First-principles data

Crystal; Symmetry; Method; Modulus of rigidity (G) [GPa]; Young's modulus [GPa]; ν; D_calc [g/cc]; Hydrostatic bulk modulus [GPa]; Universal anisotropy index A^U
Hf4GeC2As; #187; DFT (r2SCAN); 109; 269; 0.24; 11.6; 171; 0.12